First-principles data

TiWS2Se2 [Cm]; optB88-vdW; density of states within about 0.2 eV of the Fermi level 0.539 states/eV per atom
monoclinic ScNbS$_4$ [P2/c, No. 13]; r2SCAN; formation energy -1.40 eV/atom